Computed values

CoPt$_{5}$ (No. 12) / r²SCAN / closest Co–Pt contact distance 2.69 Å / d$_{NN}$(Pt–Pt) 2.69 Å
Cu$_{2}$InZr$_{2}$ (No. 136) / r²SCAN / d$_{NN}$(Cu–Cu) 2.51 Å / closest Zr–Cu contact distance 2.69 Å / closest Cu–In contact distance 2.88 Å
In$_{2}$PdTi (No. 63) / r²SCAN / closest Ti–Pd contact distance 2.64 Å / closest Pd–In contact distance 2.69 Å
Ni$_{3}$Zr$_{7}$ (No. 186) / r²SCAN / closest Zr–Ni contact distance 2.58 Å
GePt$_{6}$Y (No. 123) / r²SCAN / closest Pt–Ge contact distance 2.76 Å / d$_{NN}$(Pt–Pt) 2.76 Å / closest Y–Pt contact distance 2.85 Å
CsKO$_{6}$Rb$_{2}$Te$_{2}$ (No. 150) / r²SCAN / closest Te–O contact distance 1.86 Å / closest K–O contact distance 2.72 Å / closest Rb–O contact distance 2.98 Å / closest Cs–O contact distance 3.11 Å
CRh$_{3}$Tb (No. 221) / r²SCAN / closest Rh–C contact distance 2.08 Å / closest Tb–Rh contact distance 2.94 Å
C$_{11}$H$_{12}$O$_{4}$ (No. 9) / r2SCAN+rVV10 / closest H–O contact distance 0.98 Å / closest C–H contact distance 1.08 Å / closest C–O contact distance 1.35 Å / d$_{NN}$(C–C) 1.38 Å
CoLaSb (No. 63) / r²SCAN / closest Co–Sb contact distance 2.54 Å / closest La–Co contact distance 3.23 Å
C$_{13}$H$_{10}$CuN$_{2}$O$_{4}$ (No. 4) / r2SCAN+rVV10 / closest H–C contact distance 1.08 Å / closest C–O contact distance 1.25 Å / closest N–C contact distance 1.33 Å / d$_{NN}$(C–C) 1.38 Å / closest Cu–O contact distance 1.96 Å
Au$_{2}$Ca$_{3}$Pd$_{7}$ (No. 166) / r²SCAN / d$_{NN}$(Pd–Pd) 2.68 Å / closest Pd–Au contact distance 2.76 Å / closest Ca–Pd contact distance 3.08 Å / closest Ca–Au contact distance 3.12 Å
Cr$_{2}$CuPd$_{9}$ (No. 123) / r²SCAN / closest Pd–Cu contact distance 2.72 Å / d$_{NN}$(Pd–Pd) 2.72 Å / closest Cr–Pd contact distance 2.74 Å
CuGa$_{2}$Mg$_{3}$ (No. 72) / r²SCAN / closest Cu–Ga contact distance 2.55 Å / closest Mg–Cu contact distance 2.72 Å / closest Mg–Ga contact distance 2.78 Å
Ag$_{6}$Al$_{6}$Y (No. 71) / r²SCAN / closest Ag–Al contact distance 2.67 Å / d$_{NN}$(Al–Al) 2.68 Å / closest Y–Ag contact distance 3.06 Å
HfMo$_{14}$Ta (No. 65) / r²SCAN / d$_{NN}$(Mo–Mo) 2.69 Å / closest Hf–Mo contact distance 2.75 Å / closest Ta–Mo contact distance 2.75 Å
Cs3MnCl7 (P4/mbm) / r2SCAN+U+rVV10 / closest Mn–Cl contact distance 2.28 Å / closest Cs–Cl contact distance 3.42 Å
FeMgO$_{8}$Se$_{2}$ (No. 119) / r2SCAN+U / closest Se–O contact distance 1.65 Å / closest Mg–O contact distance 2.19 Å / closest Fe–O contact distance 2.20 Å
Ca$_{2}$Cl$_{9}$Cs$_{3}$Cu (No. 12) / r2SCAN+rVV10 / closest Cu–Cl contact distance 2.28 Å / closest Ca–Cl contact distance 2.65 Å / closest Cs–Cl contact distance 3.60 Å
Ru4Ga3B2 (P4/mmm) / r²SCAN / closest Ru–B contact distance 2.15 Å / closest Ga–B contact distance 2.33 Å / d$_{NN}$(Ga–Ga) 2.54 Å / closest Ru–Ga contact distance 2.58 Å
BaBiGaO4 (P21/m) / r²SCAN / closest Ga–O contact distance 1.82 Å / closest Bi–O contact distance 2.11 Å / closest Ba–O contact distance 2.55 Å
In$_{2}$SnTi$_{5}$ (No. 139) / r²SCAN / closest Ti–Sn contact distance 2.94 Å / d$_{NN}$(Ti–Ti) 2.94 Å / d$_{NN}$(In–In) 2.95 Å
IrPY (No. 194) / r²SCAN / closest Ir–P contact distance 2.30 Å / closest Y–Ir contact distance 3.09 Å
AgAu$_{6}$V (No. 123) / r²SCAN / d$_{NN}$(Au–Au) 2.87 Å / closest V–Au contact distance 2.87 Å / closest Ag–Au contact distance 2.90 Å
La$_{3}$O$_{14}$Ti$_{4}$Y (No. 166) / r²SCAN / closest Ti–O contact distance 1.98 Å / closest Y–O contact distance 2.13 Å / closest La–O contact distance 2.28 Å
BaGaN (No. 8) / r²SCAN / d$_{NN}$(N–N) 1.24 Å / d$_{NN}$(Ga–Ga) 2.50 Å / closest Ba–N contact distance 2.73 Å
C$_{5}$H$_{10}$ErNO$_{8}$ (No. 4) / r2SCAN+rVV10 / closest N–H contact distance 1.03 Å / closest H–C contact distance 1.09 Å / closest C–O contact distance 1.25 Å / closest Er–O contact distance 2.30 Å
Br$_{6}$InNpRb$_{2}$ (No. 14) / r2SCAN+rVV10 / closest Np–Br contact distance 2.88 Å / closest In–Br contact distance 3.18 Å / closest Rb–Br contact distance 3.39 Å
AuCuLa$_{2}$ (No. 11) / r²SCAN / closest Cu–Au contact distance 2.93 Å / closest La–Cu contact distance 3.09 Å
Y3Co2Si7 (Amm2) / r²SCAN / closest Co–Si contact distance 2.22 Å / d$_{NN}$(Si–Si) 2.45 Å / closest Y–Si contact distance 2.88 Å
Ni$_{3}$RhSe$_{6}$ (No. 146) / r²SCAN / closest Ni–Se contact distance 2.40 Å / closest Rh–Se contact distance 2.46 Å
ordered Sr$_{0.5}$Ca$_{0.5}$Sn$_{3}$ (No. 187) / r²SCAN / d$_{NN}$(Sn–Sn) 3.09 Å / closest Ca–Sn contact distance 3.45 Å / closest Sr–Sn contact distance 3.45 Å
FeGe$_{2}$Nd (No. 2) / r²SCAN / closest Fe–Ge contact distance 2.36 Å / closest Nd–Fe contact distance 3.13 Å